DFT results

crystal & space group & theory & ⟨d⟩ from the Mg site to its 2 NNs [Å] \\
\hline
zinc magnesium oxide Zn$_{3}$MgO$_{4}$ & Cm & rev-vdW-DF2 & 2.008 \\